Computed values

r2SCAN+rVV10 run on initially clean Al(111) after adsorption of 1.2 Br atoms per nm², reaction HBr(g) → Br(surface) + 1/2 H2(g), lateral cell area of 0.83 nm² (remark: this method missed its lab check) finished: coverage-averaged reaction energy, 0 → this coverage = -1.37 eV
HSE06 on r2SCAN geometries run on a-InGaZnO (In:Ga:Zn = 4:2:3), O atom (bonded to 2 In, 1 Ga and 1 Zn; 2.70 Å from the defect) at interstitial H (charge -1; as H on metal; nearest metals Zn at 1.7 Å, In at 2.0 Å, Ga at 2.5 Å, Zn at 3.0 Å and In at 3.1 Å) (remark: such values missed their lab check; a learned potential made the glass; usually not the lowest form at this charge; includes a lasting rearrangement of the glass) finished: ¹⁷O QCC (C_Q) = -2.86 MHz